DFT results

According to rev-vdW-DF2//r2SCAN+rVV10, hydroxylated m-HfO2 (001) surface, bridging OH density 7.6 nm⁻², following replacement of 3.8 OH nm⁻² by Br (surface unit cell of 1.05 nm²) has a shift of the vacuum level from the unmodified surface, relative to the potential deep in the slab of 1.00 eV.
According to r2SCAN+rVV10, the β-Si3N4(0001) surface with initial F and NH coverages of 6.0 and 6.0 nm⁻², respectively, after uptake of 2.7 HF per nm² (surface unit cell of 1.50 nm²) (remark: a rebuilt layer, which a real surface needn't reach) has a shift of the vacuum level from the unmodified surface, relative to the potential deep in the slab of -0.03 eV.
According to r2SCAN+rVV10, Si(110) with one H on every top Si atom after H→Cl exchange of 2.4 per nm² (surface unit cell of 1.25 nm²) (remark: this method missed its lab check on level shifts) has a shift of the vacuum level from the unmodified surface, relative to the potential deep in the slab of 0.47 eV.
At the rev-vdW-DF2//r2SCAN+rVV10 level, a rearranged surface-fluorinated m-ZrO2(-111) slab bearing F, with a further 2 F substituted for each of 4.5 O atoms per nm² (surface unit cell of 1.33 nm²) (remark: a rebuilt layer, which a real surface needn't reach) shows a shift of the vacuum level from the unmodified surface, relative to the potential deep in the slab of -0.57 eV.